monoclinic CdHg2Te3 (space group C2) (ε_[100] = -0.75%, uniaxial) was studied in PET-OMAD-S (machine-learned potential), where its strain-induced change in total energy equals 0.174 meV per atom and its uniaxial normal stress (compression negative) equals -0.244 GPa.